We ran r2SCANh on Bi8 In7 Lu1 O24 (space group P1) and found that its net moment is 0.00 μB per atom.
We ran r2SCAN on Mo1 O12 Sc6 (space group R-3) and found that its net moment is 0.00 μB per atom.
When As1 B16 Co15 (space group Cm) is calculated with r2SCAN (remark: the magnetic order is undecided), the net moment is 0.02 μB per atom.
When Ag1 As1 F6 (space group Fm-3m) is calculated with r2SCAN+rVV10, the net moment is 0.00 μB per atom.
We ran r2SCAN+rVV10 on Pa1 Rb3 Se4 (space group Cmmm) and found that its net moment is 0.00 μB per atom.
We ran HSE06 on Ca2 N1 O3 P1 (space group Pnma) and found that its net moment is 0.00 μB per atom.
When TaAg8Ge7Si8P24 (space group Cm) is calculated with r2SCAN, the net moment is 0.00 μB per atom.
We ran r2SCANh on CaCu2S2 (space group P-3m1) and found that its net moment is 0.00 μB per atom.